First-principles data

Crystal & Space group & Case & Method & Result \\
\hline
W$_{2}$Mo$_{2}$Se$_{3}$Te$_{5}$ & P3m1 & - & rev-vdW-DF2 & lattice constant a 3.448 Å; lattice constant c 27.36 Å; density 8.457 g/cm³; mean distance to the nearest neighbour 2.644 Å \\
InGa$_{5}$P$_{2}$As$_{4}$ & Pm & - & DFT-HSE06 & lattice constant a 6.961 Å; lattice constant b 4.012 Å; lattice constant c 9.849 Å; density 4.981 g/cm³; mean distance to the nearest neighbour 2.428 Å; β of the conventional cell 90.03 ° \\
CoCu & P-3m1 & at 5 GPa & DFT-PBEsol & lattice constant a 2.458 Å; lattice constant c 12.14 Å; density 9.607 g/cm³; mean distance to the nearest neighbour 2.433 Å; shortest distance from Co to its first shell of neighbours 2.408 Å; longest distance from Co to its first shell of neighbours 2.499 Å \\
Pb6CdS7 & I4/mmm & -1% biaxial strain in the (001) plane & DFT-r2SCAN & lattice constant a 4.159 Å; lattice constant c 41.40 Å; density 7.327 g/cm³; mean distance to the nearest neighbour 2.796 Å; shortest distance from Cd to its first shell of neighbours 2.626 Å; longest distance from Cd to its first shell of neighbours 2.941 Å \\